First-principles data

Compound  Symmetry  Case  Theory  Surface energy γ [J/m²]
Co1 Ga5 Sc1  P4/mmm, #123  (1 1 2) surface, no spin  r2SCAN  1.24